Simulation summary

Within r²SCAN on r²SCAN+rVV10 geometries, a Hf atom (bonded to 4 Cl, and to 2 O of the surface) of intact adsorbed HfCl4 on amorphous HfO2 with 6.7 OH per nm² (coverage 0.84 per nm²) (remark: one small patch, and a learned potential made the glass) is found to have a Bader charge of Hf (ground state) of 2.52 e, a Bader charge of Hf (with the core hole, counting its charge) of 2.56 e and an adsorbate's gain of Bader electrons with the core hole (which overstates the charge transfer) of 0.28.